When CaLaAuSSe2 in Cmcm is calculated with HSE06, the calculated energy band gap is 1.93 eV. When CoNi₄ in I4/m, no. 87 is calculated with LDA, the V/N is 10.0 A^3/atom. We ran r2SCAN on AgCuAl₂S₄ in I4̄2m, no. 121 (+1% biaxial strain parallel to (001)) and found that its harmonic average of the effective mass of holes over crystal directions is 0.708 m0, its elastic strain energy is 1.079 meV/atom and its mean in-plane stress (negative in compression) is 0.909 GPa. We ran LAK on WNi₄Pd₂Zn in P4̄m2, no. 115 and found that its D(E) averaged from about 0.2 eV below to about 0.2 eV above E_F is 0.268 states/eV per atom. We ran LDA on NpNi₂Ge₂ in P4/mmm, no. 123 (uniaxially strained by +0.5% along [001]) and found that its total magnetic moment per atom is 0.00 Bohr magnetons per atom. When SnPbAs₂ in R3m, no. 160 is calculated with HISS, the D(E) averaged from about 0.2 eV below to about 0.2 eV above E_F is 0.413 states/eV per atom and the avg. Fermi velocity v_F is 7.741 10⁵ m/s. We ran HSE06 on Hf₇Ga₂O₆ in C2/m, no. 12 and found that its D(E) averaged from about 0.4 eV below to about 0.4 eV above E_F is 0.190 states/eV per atom. We ran PBEsol on Fe2CoB2 in P4/mbm and found that its ν_VRH is 0.295, its polycrystalline longitudinal sound velocity is 7.550 km/s, its shear sound speed (polycrystalline) is 4.070 km/s and its θ_D^el is 669.2 K. When MnBr₂Cl in Ama2, no. 40 is calculated with LDA, the D(E) averaged from about 0.2 eV below to about 0.2 eV above E_F is 0.569 states/eV per atom, the spin polarisation in the vicinity of the Fermi level is 70.65 % and the maximum local spin moment is 3.008 μB. When NpSi in P2₁/m, no. 11 (+1.5% biaxial strain parallel to (100)) is calculated with PBEsol, the strain perpendicular to the (100) plane is -0.968 %. We ran rev-vdW-DF2 on W₂MoSe₆ in P6̄m2, no. 187 (under an applied pressure of 1.5 GPa) and found that its V/N is 20.5 A^3/atom. We ran PBEsol on ZnSiP₂ (zinc silicon phosphide) in Pna2₁, no. 33 and found that its V/N is 18.7 A^3/atom.